{"formula": "hexagonal Fe3Ge", "case": "Ni dopant on a Fe site (Ni_Fe), substituted fraction x = 1/18", "xc": "MS0", "DOS within ~0.4 eV of EF [states/eV per atom]": 0.553, "spin polarization ratio near the Fermi energy [%]": -13.35, "net spin magnetization integrated over the cell [Bohr magnetons]": 38.01, "largest atomic spin magnetic moment [Bohr magnetons]": 2.345}
{"formula": "W2MoVTe8", "sg": "Imm2, No. 44", "case": "neutral W vacancy defect (Va_W), vs. pure elements, 24 atoms/cell", "xc": "rVV10", "E_f [eV]": 1.91}
{"formula": "Li2BaCaP2(11-20) slab", "sg": "P-3m1, No. 164", "case": "film thickness 11.0 Å", "xc": "HSE06 hybrid DFT", "ionization energy [eV]": 3.71}
{"formula": "K2BC3N3(010) slab", "sg": "Fdd2, No. 43", "case": "film thickness 6.6 Å", "xc": "r2SCAN+rVV10", "E_vac − E_CBM [eV]": 1.16}
{"formula": "MgCd3S3Se", "sg": "P3m1", "xc": "DFT (PBEsol)", "theoretical Eg [eV]": 1.00}
{"formula": "La2ZnGa2", "sg": "C2/m, No. 12", "xc": "DFT (PBEsol)", "DOS within ~0.2 eV of EF [states/eV per atom]": 0.689, "G_VRH [GPa]": 28.84, "Hill Young's modulus EH [GPa]": 74.47, "νH": 0.291, "polycrystalline longitudinal elastic wave velocity vl [km s⁻¹]": 3.788, "transverse wave speed cT in a polycrystalline solid [km s⁻¹]": 2.056}
{"formula": "PdAuSb2(10-10) slab", "sg": "P-3m1, No. 164", "case": "film thickness 11.1 Å", "xc": "r2SCAN+SOC", "remark": "doubtful", "DOS within ~0.2 eV of EF [states/eV per atom]": 0.457}
{"formula": "LaYCu2Si2", "sg": "P-3m1, No. 164", "xc": "r2SCAN meta-GGA", "lattice parameter a [Å]": 4.164, "length of lattice vector c [Å]": 7.981, "calculated density [g/cc]": 5.697, "avg. NN distance rNN [Å]": 2.640, "separation of the closest pair of atoms [Å]": 2.405}
{"formula": "Sc2HfZr4Ti", "sg": "P4/mmm", "case": "neutral O interstitial, 32-atom cell", "xc": "DFT (PBEsol)", "DOS within ~0.4 eV of EF [states/eV per atom]": 1.327}
{"formula": "CaMgIn", "sg": "Pnma, No. 62", "case": "neutral Ca on the Mg site (Ca_Mg), supercell size: 24 atoms", "xc": "r2SCAN meta-GGA", "mean radial displacement of the defect's first coordination shell (positive outward) [Å]": 0.126, "largest displacement magnitude among host-lattice atoms [Å]": 0.175}
{"formula": "YSeF(10-10) slab", "sg": "P63/mmc, No. 194", "case": "film thickness 7.0 Å", "xc": "PET-MAD-S 1.6+D3(BJ) (machine-learned potential)", "surface energy γ [J/m2]": 1.01}
{"formula": "TiAu2Al(110) slab", "sg": "P4/mmm, No. 123", "case": "film thickness 8.6 Å", "xc": "r2SCAN+rVV10", "remark": "doubtful", "DOS within ~0.2 eV of EF [states/eV per atom]": 0.523, "spin polarization ratio near the Fermi energy [%]": 41.39}
{"formula": "Ga2TeSe", "sg": "Pnma, No. 62", "case": "2D sheet, number of layers: 1", "xc": "DFT-LDA", "cleavage energy Ecl [J/m2]": 0.13}
{"formula": "SnGeBi4Te8", "sg": "P2/m, No. 10", "xc": "HSE06 hybrid DFT", "theoretical Eg [eV]": 0.84}
{"formula": "Cr5Fe3(010) slab", "sg": "Cmmm, No. 65", "case": "film thickness 5.9 Å", "xc": "r2SCAN meta-GGA", "remark": "doubtful", "avg. NN distance rNN [Å]": 2.421, "extent of the slab's atomic coordinates along the surface normal [Å]": 4.242, "separation of the closest pair of atoms [Å]": 2.346}
{"formula": "Zr3Pd2In", "sg": "P4/mmm, No. 123", "case": "neutral Pd vacancy defect (Vac_Pd), vs. pure elements, 24 atoms/cell", "xc": "PET-OMAD-S (machine-learned potential)", "remark": "doubtful: it relaxed to a cell whose proportions differ from the given one's by over 8%", "E_f [eV]": 2.45}
{"formula": "RhSn4(001) slab", "sg": "I41/acd, No. 142", "case": "film thickness 17.4 Å", "xc": "r2SCAN meta-GGA", "remark": "doubtful", "DOS within ~0.2 eV of EF [states/eV per atom]": 0.269}
{"formula": "BaCaPb", "sg": "P4/nmm", "case": "(101) surface, 8.9 Å film", "xc": "DFT (PBEsol)", "E_vac − E_CBM [eV]": 3.57}
{"formula": "LiScPdSn", "sg": "F-43m, No. 216", "xc": "DFT (PBEsol)", "theoretical width of the largest electronic gap close to EF [eV]": 0.468, "theoretical gap between the highest occupied and lowest unoccupied levels [eV]": 0.468}
{"formula": "MoPt2Si3", "sg": "Pmc21, No. 26", "case": "Sn dopant on a Si site (Sn_Si) (next to 1 Mo, 5 Pt and 2 Si), substituted fraction x = 1/12", "xc": "HSE06 hybrid DFT", "energy of substitution [eV]": 1.09}
{"formula": "Ta4NbC5", "sg": "I4/m", "case": "(001) surface, 8.9 Å film", "xc": "HSE12s", "work function φ [eV]": 3.44}
{"formula": "La5InAl4", "sg": "P4/mmm, No. 123", "case": "neutral Al vacancy defect (Vac_Al) (site 2 of 2), supercell size: 40 atoms", "xc": "HSE06 hybrid DFT", "DOS within ~0.4 eV of EF [states/eV per atom]": 0.428}
{"formula": "InAlPSb", "sg": "Pmm2, No. 25", "case": "Cd dopant on an In site (Cd_In) (site 3 of 3), substituted fraction x = 1/6", "xc": "HSE06 hybrid DFT", "remark": "doubtful", "net spin magnetization integrated over the cell [Bohr magnetons]": 0.000, "largest atomic spin magnetic moment [Bohr magnetons]": 0.000}
{"formula": "Y3IrAl3SnGe", "sg": "P3, No. 143", "case": "neutral C at an interstitial site (C_i), supercell size: 27 atoms", "xc": "optB86b-vdW", "DOS within ~0.4 eV of EF [states/eV per atom]": 0.354}
{"formula": "Sr2Pd3CuZn4", "sg": "P-4m2, No. 115", "case": "Al dopant on a Zn site (Al_Zn) (site 1 of 3), 12.5% Al substitution", "xc": "DFT (PBEsol)", "DOS within ~0.4 eV of EF [states/eV per atom]": 0.437}
{"formula": "AuSnBi2(100) slab", "sg": "Pmmn, No. 59", "case": "film thickness 5.9 Å", "xc": "DFT (PBEsol)", "work function φ [eV]": 4.27}
{"formula": "In2GaAlSe6", "sg": "C2/c", "xc": "r2SCAN+rVV10", "volume [Å3/atom]": 25.8}
{"formula": "SrMgCu2", "sg": "P63/mmc, No. 194", "case": "neutral interstitial Cu (Cu_i), vs. pure elements, 32 atoms/cell", "xc": "r2SCAN meta-GGA", "E_f [eV]": 0.81}
{"formula": "NaLuPd6O8", "sg": "Pm-3, No. 200", "case": "neutral Na on the Pd site (Na_Pd), vs. pure elements, 32 atoms/cell", "xc": "MACE-MPA-0 (machine-learned potential)", "E_f [eV]": -1.34}
{"formula": "Mo4AlS8(001) slab", "sg": "I-4m2, No. 119", "case": "film thickness 9.7 Å", "xc": "r2SCAN meta-GGA", "avg. NN distance rNN [Å]": 2.301, "extent of the slab's atomic coordinates along the surface normal [Å]": 7.598, "separation of the closest pair of atoms [Å]": 2.268}
{"formula": "Ru2Co(11-20) slab", "sg": "P-6m2, No. 187", "case": "film thickness 5.3 Å", "xc": "DFT (PBEsol)", "net spin moment [Bohr magnetons per atom]": 0.59}
{"formula": "YZrN2", "sg": "P4/mmm", "case": "(110) surface, 4.7 Å film", "xc": "DFT (PBEsol)", "DOS within ~0.2 eV of EF [states/eV per atom]": 0.427}